## reaction Ru(C2H5)Cp(CO)2(g) + 19/2 O2(g) → Ru(s) + 7 CO2(g) + 2 CO(g) + 5 H2O(g)
ωB97M(2) with measured sublimation enthalpies results
remark: the same calculation in ωB97M-V missed its lab check
reaction enthalpy at 298 K: -39.98 eV

## reaction MoO2I2(g) + 3 BH3(g) → Mo(s) + BHI2(g) + 2 BH2OH(g) + H2(g)
ωB97M(2) with measured sublimation enthalpies results
remark: the same calculation in ωB97M-V missed its lab check
reaction enthalpy at 298 K: -3.92 eV